Task: estimate the r²SCAN result for NbWMn₄ [F4̄3m].
Answer: plasma energy ħω_p 1.64 eV, √⟨v_F²⟩ 1.06 ×10⁵ m/s and interconnect figure of merit ρλ 21.0 ×10⁻¹⁶ Ω m²